First-principles data

Q: What does HSE give for Ru_Mo in free-standing monolayer 2H-MoS₂ (remark: a hybrid suits the metal reservoir poorly; a lower bound, as the guest's own compounds aren't counted; not checked against measurements)?
A: The formation energy when neutral (Mo-rich, with Ru from hcp Ru) is 2.83 eV and the formation energy when neutral (S-rich, with Ru from hcp Ru) is -0.09 eV.

Task: estimate the r2SCAN+rVV10 result for the Co_W-V_Se defect pair in a free-standing 2H-WSe₂ monolayer (remark: a lower bound, as the guest's own compounds aren't counted; not checked against measurements).
Answer: formation energy when neutral (W-rich, with Co from hcp Co) 3.75 eV and formation energy when neutral (Se-rich, with Co from hcp Co) 2.94 eV